First-principles data

crystal	symmetry	functional	E_form [eV atom⁻¹]
C12H18Cd2Cl4N6Te2	P-1	DFT (LDA)	-0.33